RPBE//r2SCAN+rVV10 run on Si(001)-(2×1)-H surface, reaction GeH2(g) + H* → GeH3* (insertion in a surface bond) at a surface Si atom, surface cell area 2.36 nm² (remark: not checked against measurements) finished: binding energy before reaction (negative if bound) = -0.33 eV, reaction energy relative to the separated reactants = -1.66 eV
HSE06-D3(BJ)//r2SCAN+rVV10 run on α-cristobalite SiO2(101) with 4.9 single silanols per nm², etch step (*O)3Si(CH3) + HF(g) → (*O)2SiF(CH3) + *OH (HF breaking the Si-O back bond), 1.63 nm² cell (remark: not checked against measurements) finished: binding energy of the reactant to the surface (negative if bound) = -0.59 eV, reaction energy from separated reactants to product = 0.57 eV, E(product) − E(separated reactants) at the best site found = -0.32 eV